Computed values

hexagonal La2O3 [P-3m1], Co on La's site, charge 0, spin 2, about Cs symmetry, nucleus: Co with 4 O at 1.83 to 1.95 Å, part of the defect and with the most spin
functional: DD-PBE0 on HSE06 geometries
remark: not checked against measurements
cobalt-59 electric quadrupole coupling constant eQV_zz/h: 138 MHz

hafnon (hafnium(IV) silicate), Co$_{Hf}$ defect, charge 0, spin 5/2, about Cs symmetry, nucleus: Co with 6 O at 1.98 to 2.12 Å, part of the defect and with the most spin
functional: r²SCAN on HSE06 geometries
remark: not checked against measurements
cobalt-59 electric quadrupole coupling constant eQV_zz/h: 123 MHz

sapphire (aluminum(III) oxide), Co$_{Al}$ defect, charge -1, spin 3/2, about C3 symmetry, nucleus: Co with 6 O at 1.97 to 2.14 Å, part of the defect and with the most spin
functional: PBEsol on HSE06 geometries
remark: not checked against measurements
cobalt-59 electric quadrupole coupling constant eQV_zz/h: 135 MHz

3C-carborundum, Co$_{Si}$ defect, 3C polytype, charge -1, spin 2, about D2d symmetry, nucleus: Co with 4 C at 1.99 Å, part of the defect and with the most spin
functional: PBEsol on HSE06 geometries
remark: not checked against measurements; not a gapped ground state in this method
cobalt-59 electric quadrupole coupling constant eQV_zz/h: 32.9 MHz